Calculated properties

* C14H16CuN6S2 (No. 36), (110) slab, top layer H, then H (out of H2S), C, 2 H, N, HS (out of H2S) and 2 C, from the bulk band edges: HSE EA 2.70 eV
* BaAl2O4 (P212121), (010) surface, ending in 2 Al over 2 O, from the bulk band edges: r²SCAN EA 1.92 eV
* C10H12Co2N2O10 (No. 14), (010) slab, top layer a half-occupied layer of H, then a half-occupied layer of CN, a half-occupied layer of CH, a half-occupied layer of CH, H, a half-occupied layer of CN, H, C, O, O, a half-occupied layer of H and C, from the bulk band edges: HSE EA 2.95 eV
* C4H12CaO10 (No. 2), (010) slab, top layer H, then H and H, from the bulk band edges: r2SCAN+rVV10 EA 0.86 eV
* BaZr4P6O24 (No. 148), (10-14) slab, top layer O, then Zr2O2, from the bulk band edges: HSE EA 1.99 eV
* Ag2VO8P2 (No. 14), (011) slab, top layer a half-occupied layer of O, then a half-occupied layer of O and Ag2O, from the bulk band edges: HSE EA 3.74 eV
* In2Te2Se (No. 9), (010) slab, top layer TeSe, then In, from the bulk band edges: r2SCAN+rVV10 EA 4.16 eV
* Sr3Cu3P4O16 (No. 15), (10-1) slab, top layer SrO, then O, P, O, O, Cu, O, PO, O, O, SrCu, O, O, PO, O, Cu, O, O, P, O, SrO, SrO, O, P, O, O, Cu, O and O, from the bulk band edges: HSE EA 2.48 eV
* Ba2GeSb4S10 (P42/mbc), (101) surface, ending in S over half a plane of Ba, half a plane of S, half a plane of Ba, SbS, Sb and SbS, from the bulk band edges: HSE EA 3.17 eV
* Ti2O9P2 (No. 2), (100) slab, top layer O, then O, from the bulk band edges: HSE EA 5.20 eV
* GaMg2CuS4 (No. 121), (101) slab, top layer a half-occupied layer of Cu, then S, from the bulk band edges: HSE EA 3.21 eV
* SnSrBaSe4 (No. 40), (010) slab, top layer a half-occupied layer of Ba, then Se, from the bulk band edges: HSE EA 1.98 eV
* ZnLa6Ge2S14 (No. 143), (10-10) slab, top layer a half-occupied layer of Zn, then S, from the bulk band edges: HSE EA 2.87 eV
* RhSbO4 (No. 109), (101) slab, top layer a half-occupied layer of Sb, then O, from the bulk band edges: r²SCAN EA 4.56 eV
* olivine-type Ca2SiS4, (100) slab, top layer Ca, then 2 S, from the bulk band edges: HSE EA 2.87 eV
* Al4BaS7 (No. 31), (110) slab, top layer S, then Ba, from the bulk band edges: r²SCAN EA 2.74 eV
* Mn(H2PO4)2·2H2O (No. 14), (011) slab, top layer a half-occupied layer of H4O2, then O, PO, H, HO, O, a half-occupied layer of H4O2 and H, from the bulk band edges: r2SCAN+U+rVV10 EA 0.88 eV
* BeK2F4 (No. 62), (100) slab, top layer K (out of KF), then F (out of KF), K, 3 F, Be, Be, 3 F, K, KF, KF and K, from the bulk band edges: HSE EA -1.23 eV
* BeCdSn2As4 (I-42m), (110) surface, ending in half a plane of As over BeCdAs2, from the bulk band edges: HSE EA 4.58 eV
* V2Ba2O7 (No. 2), (001) slab, top layer O, then O and BaO2, from the bulk band edges: HSE EA 1.77 eV
* VCa2N3 (No. 15), (10-1) slab, top layer CaV, then CaN2, from the bulk band edges: HSE EA 0.91 eV
* SnInBa2 (No. 11), (10-1) slab, top layer 2 Ba, then InSn, from the bulk band edges: HSE EA 2.02 eV
* Sr3La4O9 (Cc), (201) surface, ending in La over 2 O and LaO, from the bulk band edges: HSE EA -0.81 eV
* P2S7 (No. 14), (010) slab, top layer S, then S, S, S and S, from the bulk band edges: r2SCAN+rVV10 EA 4.15 eV